hafnium zirconate (space group Pc, monoclinic), complex formed by a F atom occupying an O lattice site and a F atom occupying an O lattice site (F<sub>O</sub>–F<sub>O</sub>), polar orthorhombic phase, Hf and Zr in alternate (001) planes, charge +1, spin 1/2, on the O site with 1 Hf and 2 Zr at a mean 2.11 Å and the O site with 2 Hf and 1 Zr at a mean 2.11 Å, about C1 symmetry, nucleus: F with 2 Hf at 2.14 to 2.28 Å and 1 Zr at 2.33 Å, part of the defect, 2.33 Å from the atom with the most spin
functional: HSE06 hybrid DFT
remark: this charge is never the stable one; in a test radical the isotropic part was over 25% off the all-electron value
smallest-magnitude ¹⁹F HFC tensor principal component: 12.0 MHz
middle-magnitude ¹⁹F HFC tensor principal component: 13.6 MHz
¹⁹F principal hyperfine coupling constant (largest in magnitude): 25.1 MHz
core-electron contribution A<sub>1c</sub> to the ¹⁹F Fermi contact term: 0.16 MHz

monoclinic HfO2 (space group P21/c), F on O's site next to Nb on Hf's site, charge +1, spin 1/2, on the O site with 3 Hf at a mean 2.08 Å, about C1 symmetry, nucleus: F with 2 Hf at 2.13 to 2.25 Å and 1 Nb at 2.22 Å, part of the defect, 2.22 Å from the atom with the most spin
functional: HSE06 hybrid DFT
remark: in a test radical the isotropic part was over 25% off the all-electron value
smallest-magnitude ¹⁹F HFC tensor principal component: -15.4 MHz
middle-magnitude ¹⁹F HFC tensor principal component: -18.3 MHz
¹⁹F principal hyperfine coupling constant (largest in magnitude): 51.4 MHz
core-electron contribution A<sub>1c</sub> to the ¹⁹F Fermi contact term: -10.5 MHz